First-principles data

a-InGaZnO (In:Ga:Zn = 1:1:2), Zn atom (bonded to 4 O; 3.89 Å from the defect) at an O vacancy with one H 2.1 Å away (charge -1; as H on metal; the missing O was bonded to 2 Ga and 1 Zn; the metals nearest to the vacant site are Ga at 1.4 Å, Ga at 1.4 Å, Zn at 2.1 Å, In at 3.1 Å and Zn at 3.1 Å) by DFT (r2SCAN) (remark: such values missed their lab check; a learned potential made the glass; metals trap two of the electrons, and in HSE06 such forms are almost never as stable as charge +1; the sign means little, as η is near 1) → ⁶⁷Zn quadrupole coupling C_Q (eQV_zz/h) -17.4 MHz, EFG asymmetry parameter η 0.95
reconstructed bare monoclinic HfO2(001) with 2.8 nm⁻² of O sites then each taken by 2 Cl, recoil ejection of Hf from the surface, kick along the outward normal to the Hf atom, which has 4 Hf-O and 2 Hf-Cl bonds to the surface and lies 3.39 Å below the highest atom, 1.06 nm² cell at 0 K, one trajectory after a recoil of 15.22 eV, the departing fragment being the kicked atoms with any ligands that hung on them, less any that have broken away by r2SCAN molecular dynamics (remark: may be off, as the trajectory didn't conserve energy well) → upward displacement of the departing fragment at t = 192.31 fs 3.51 Å, upward displacement of the departing fragment at t = 291.3 fs 4.02 Å, upward displacement of the departing fragment at t = 354.3 fs 4.51 Å, upward displacement of the departing fragment at t = 405.3 fs 5.00 Å, upward displacement of the departing fragment at t = 483.82 fs 5.51 Å, upward displacement of the departing fragment at t = 549.82 fs 6.01 Å
clean Si(100)-p(2×2) asymmetric-dimer surface after addition of 13.5 F/nm², one impact of a neutral 15 eV Ar atom, incident along the normal, aimed at a point 0.1 Å from the highest atom, which is F, on a line that passes 0.10 Å from F 1.0 Å above the top and 1.01 Å from Si 0.2 Å below the top, slab at 0 K, at the moment of the greatest force on the projectile by r2SCAN+rVV10 on r2SCAN geometries (remark: not checked against measurements; one trajectory, not a mean) → system potential energy measured from that of the unperturbed target and the free projectile 5.80 eV
bimolecular oxidative-addition reaction between IrCl(CO)2(g) and CH3CH2I(g) producing Ir(C2H5)ClI(CO)2(g) by PBE0-D3(BJ)//ωB97X-D3(BJ) (remark: the same calculation in ωB97M-V missed its lab check on activation energies; backside and radical paths weren't searched) → ΔH‡ (298 K, singlet path, vs. separated reactants) 0.9 kJ mol⁻¹
zinc-blende SiC, Nb_C, charge state +1, Nb relaxed off-center by r2SCAN + T-matrix (remark: not checked against measurements; the defect's scattering is probably a little low; a charged defect's resonance can depend on the cell's size) → lowest resonance frequency in phonon scattering from the phase shifts, including broad resonances 4.1 THz
substitutional Sn on Si sites at the (011) twin boundary of MnP-type NiSi, solute swapped for a Si atom 2.0 Å from the plane of the boundary, one per 0.66 nm² of boundary area by DFT (r2SCAN) (remark: not checked against measurements) → solute binding energy relative to a substitutional site in bulk NiSi, negative if bound 0.01 eV
ZrHfO4 (Pc), Rh_Hf, overall spin moment 1 μB when the defect charge is -4, 0 μB when it is -5, metastable arrangement when it is -5 by DFT (r2SCAN) (remark: it has rearranged away from the named sites; one charge is never the lowest (negative U); the host also self-traps holes; such values missed their lab check) → emission FWHM at 0 K for hole capture in charge state -5 0.48 eV
amorphous oxide of Ga and Zn in the atomic ratio 1:5, Zn atom (bonded to 4 O; 2.57 Å from the defect) at interstitial H (charge +1; as a hydroxyl; nearest metals Zn at 2.3 Å, Zn at 2.3 Å, Zn at 2.4 Å, Zn at 2.6 Å and Zn at 2.9 Å) by LAK on r2SCAN geometries (remark: such values missed their lab check; a learned potential made the glass) → ⁶⁷Zn quadrupole coupling C_Q (eQV_zz/h) 13.2 MHz